Simulation summary

α-cristobalite SiO2(101) surface with 4.9 single silanol groups per nm², band of the Si-O stretch of OH bonded to Si (2 modes per cell) at the reacting site after the step O-HfI3* + NH3 → O-HfI2(NH2)* + HI (earlier: HfI4 binds at O-H and loses I as HI), 1.6 nm² per periodic cell
functional: PBEsol
remark: not checked against measurements; another conformer than in r2SCAN+rVV10; the product may have lower forms
out-of-plane IR intensity per cell: 28 km/mol